{"formula": "CuCr3(PO4)4", "sg": "Pm", "xc": "r2SCAN+U", "C44 [GPa]": 71.6, "C55 [GPa]": 62.1, "C66 [GPa]": 60.2, "C15 [GPa]": 3.1, "C25 [GPa]": 3.7, "C35 [GPa]": 3.1}
{"formula": "K2Li2PuSe4", "sg": "C2/m", "xc": "r2SCAN+rVV10", "V_zz(K) [×10²¹ V/m²]": -0.60, "K-site field-gradient asymmetry parameter": 0.03, "absolute value of the nuclear quadrupole coupling constant of potassium [MHz]": 0.873, "highest ν_NQR(K) [MHz]": 0.436, "V_zz(Li) [×10²¹ V/m²]": -0.043, "Li-site field-gradient asymmetry parameter": 0.57}
{"formula": "Ba3TiIr2O9", "sg": "P63/mmc", "xc": "r²SCAN", "local magnetic moment on Ti [μB]": -0.04, "local magnetic moment on Ir [μB]": 0.48}
{"formula": "La2Pt3CuZn4", "sg": "P-4m2", "xc": "r²SCAN", "reflectance (λ = 450 nm) [%]": 46, "reflectance (λ = 550 nm) [%]": 52, "reflectance (λ = 633 nm) [%]": 64, "reflectance (λ = 650 nm) [%]": 65}